First-principles data

Within RPBE, a single W adatom on two layers of pseudomorphic Ir on Rh(111) (remark: not checked against measurements; the added element's arrangement is assumed) is found to have a minimum activation energy for surface diffusion by hopping of 0.637 eV.

Within RPBE, a lone V ad-atom on Al(100) (remark: the same calculation in r2SCAN+rVV10 missed its lab check on barriers) is found to have a minimum activation energy for surface diffusion by hopping of 0.798 eV and an exchange-mechanism migration barrier of the adatom at the surface of 0.199 eV.

Within HSE06//r2SCAN+rVV10, a single Ti adatom on monolayer h-BN under 3% of biaxial tension (remark: the same calculation in r2SCAN+rVV10 missed its lab check on barriers) is found to have a minimum activation energy for surface diffusion by hopping of 0.223 eV.

a single tungsten adatom on Ta(110) whose surface layer is a quarter Pd was studied in r2SCAN+rVV10 (remark: not checked against measurements; the added element's arrangement is assumed), where its minimum activation energy for surface diffusion by hopping equals 1.391 eV and its exchange-mechanism migration barrier of the adatom at the surface equals 0.981 eV.

Within r2SCAN+rVV10, O/RuO2(110) (single adatom, bare surface) (remark: this method missed its lab check on barriers; the slab's magnetism may be an artefact) is found to have a minimum activation energy for surface diffusion by hopping of 1.447 eV.

Within r2SCAN+rVV10, an individual Pb atom on the (0001) surface of Ru (remark: this method missed its lab check on barriers; the program warned about an electronic state) is found to have a minimum activation energy for surface diffusion by hopping of 0.054 eV.

Within HSE06//r2SCAN+rVV10, Mg/GaN(10-10) (single adatom, bare surface) (remark: the same calculation in r2SCAN+rVV10 missed its lab check on barriers; the adatom is metastable, as it's lower once it enters or rearranges the surface) is found to have a minimum activation energy for surface diffusion by hopping of 0.396 eV and a ΔE_hop, second easiest direction of 1.094 eV.

an individual Rh atom on the (211) surface of Mo was studied in r2SCAN+rVV10 (remark: this method missed its lab check on barriers; the program warned about an electronic state; the slab's magnetism may be an artefact), where its minimum activation energy for surface diffusion by hopping equals 0.469 eV, its ΔE_hop, second easiest direction equals 1.612 eV and its exchange-mechanism migration barrier of the adatom at the surface equals 1.529 eV.

Within RPBE, an individual Sb atom on the (111) surface of Pd (remark: the same calculation in r2SCAN+rVV10 missed its lab check on barriers; the slab's magnetism may be an artefact) is found to have a minimum activation energy for surface diffusion by hopping of 0.120 eV.

Within DFT-PBEsol, one Ru adatom on 0.25 ML Cl/Pt(111) (remark: not checked against measurements; a lower site may have been missed; the adatom is metastable, as it's lower once it enters or rearranges the surface; it may sink or react before it hops; it has partly or wholly broken a bond of the surface; functionals disagree on its spin; the clean slab's structure differs between functionals; the added element's arrangement is assumed) is found to have a minimum activation energy for surface diffusion by hopping of 0.456 eV.

an individual S atom on the (0001) surface of Os was studied in r2SCAN+rVV10 (remark: this method missed its lab check on barriers), where its minimum activation energy for surface diffusion by hopping equals 0.624 eV.

a single W adatom on a pseudomorphic Ag bilayer on W(110) was studied in r2SCAN+rVV10 (remark: not checked against measurements; a lower site may have been missed; the adatom is metastable, as it's lower once it enters or rearranges the surface; a lower route may have been missed; the added element's arrangement is assumed), where its minimum activation energy for surface diffusion by hopping equals 0.332 eV and its exchange-mechanism migration barrier of the adatom at the surface equals 0.736 eV.